First-principles data

We ran scalar-relativistic ωB97M-V on the Al–Te pair (neutral atoms, isolated) (lowest electronic state found, classical scattering by the repulsive part of the potential, by centre-of-mass energy) (remark: not checked against measurements) and found that its transport cross section at 100 eV is 4.01 Å², its transport cross section at 300 eV is 2.37 Å², its transport cross section at 1000 eV is 1.21 Å² and its transport cross section at 3000 eV is 0.572 Å².